[ωB97M-V/SMD//B3LYP-D4 with no outer waters] aqueous [Ce(C4H2O4)(H2O)8]⁺, capped square antiprismatic, doublet, ligand bound by 1 carboxyl O; ligand, in any protonation state: maleate: intrinsic atomic orbital charge on Ce = 1.45 e, intrinsic atomic orbital charge on the maleate ligand = -1.46 e, mean intrinsic atomic orbital charge per water ligand = 0.13 e, intrinsic atomic orbital charge on the most positive H = 0.426 e, spin population on Ce = 1.01